Computed values

With BLYP, we obtain for the lithium hafnium chloride LiHf2Cl6 (P-31m) (P = 1.5 GPa) a V/N of 22.2 A^3/atom.
With HSE, we obtain for intermetallic Ti2Zn3Al3 (Pmmm) a D(E) averaged from about 0.2 eV below to about 0.2 eV above EF of 0.259 states/eV per atom.
With r²SCAN, we obtain for BaCa2NP (P4/mmm) a V/N of 24.7 A^3/atom.
With HSE, we obtain for copper niobium sulfide (I-42m) a calculated energy band gap of 1.29 eV.
With GGA-PBEsol, we obtain for intermetallic Y2Ni3 (Cmce) (cell parameters taken from Sc2Ni3) a D(E) averaged from about 0.2 eV below to about 0.2 eV above EF of 0.553 states/eV per atom, a polycrystalline shear modulus in the Voigt-Reuss-Hill approximation of 46.38 GPa, a Young's modulus (Voigt–Reuss–Hill average) of 128.5 GPa, a Poisson's ratio (Voigt–Reuss–Hill average) of 0.386, a longitudinal acoustic velocity (polycrystalline average) of 5.571 km/s and an isotropic aggregate VS of 2.405 km/s.
With PET-MAD-S 1.6+D3(BJ) (machine-learned potential), we obtain for C9H8INO2S (P-1) a lowest zone-center optical phonon frequency (negative if imaginary) of 35.83 cm⁻¹.
With GGA-PBEsol, we obtain for the barium strontium cobalt phosphide BaSrCo4P8 (P4/mmm) (+3% (001) biaxial strain) a 589 nm reflectivity of 42.34 %, a refractive index at a wavelength of 589 nm of 3.054, an extinction coefficient k at 589 nm of 2.179, a refractive index at a wavelength of 193 nm of 2.015 and an extinction coefficient k at 193 nm of 1.993.
Calculations on HgInAsSe (R3m) ([1-100], [11-20] shear strain component = +3.38%) with GGA-PBEsol yield a total energy per atom referenced to zero strain of 2.297 meV/atom and a shear stress of 0.772 GPa.
With DFT-LDA, we obtain for Tl2PbF2I4 (I4/mmm) (remark: doubtful: it includes the strain energy of another functional's geometry) an E_form of -1.13 eV/atom.
With HSE06+D3(BJ), we obtain for sodium hydrogen selenide (P4mm) a strong-absorption onset (α = 10 μm⁻¹) of 4.513 eV, a 589 nm reflectivity of 8.544 %, a refractive index at a wavelength of 589 nm of 1.826, an extinction coefficient k at 589 nm of 0.000, a refractive index at a wavelength of 193 nm of 2.462 and an extinction coefficient k at 193 nm of 0.841.
With PET-MAD-S 1.6 (machine-learned potential), we obtain for the beryllium silver titanium telluride BeAg2TiTe4 (Ama2) a lowest zone-center optical phonon frequency (negative if imaginary) of 23.45 cm⁻¹.
Calculations on V12Cu3Ni (I4/mmm) with r²SCAN yield a D(E) averaged from about 0.4 eV below to about 0.4 eV above EF of 1.032 states/eV per atom.